First-principles data

optB88-vdW//rev-vdW-DF2 predicts that surface-bound Mo(HCl)(NH)Cl<sub>2</sub> on (001)-oriented, Mo/N-terminated beta-phase Mo<sub>2</sub>N (remark: the same calculation in rev-vdW-DF2 missed its lab check; some starts fell apart, so it may be short-lived) has a formation energy (against Mo(s), HCl(g), NH3(g) and H2(g)) of -3.92 eV.